DFT results

Q: What does LAK on r²SCAN geometries give for GaAs (F-43m) with 6.25% of the Ga atoms replaced by Y (1.4×10²¹ cm⁻³) (periodic dopants in the neutral charge state, lattice vectors of the r2SCAN-relaxed undoped host, spin-orbit effects omitted) (remark: not checked against measurements)?
A: The mean energy of the lowest Y d level in the conduction band (above the valence band edge) is 2.60 eV, the bottom of the lowest Y d level in the conduction band (above the valence band edge) is 2.03 eV, the top of the lowest Y d level in the conduction band (above the valence band edge) is 3.27 eV, the filling of the lowest Y d level in the conduction band is 0.0 % and the share on Y of the lowest Y d level in the conduction band is 39 %.